DFT results

Within DFT-HSE06, Ga incorporated on the P sublattice (Ga_P) in cubic indium phosphide in F-43m (ground-state configuration in each charge state) (remark: the same atoms are lower as another defect; the spin is unsure) is found to have a triply degenerate eigenvalue of the elastic dipole tensor (q = +1, EF = Ev, > 0 for dilatation of the crystal) of 5.8 eV.